{"compound": "orthorhombic SrPdZn", "space_group": "Pnma", "method": "r²SCAN", "calculated band gap [eV]": 0.00}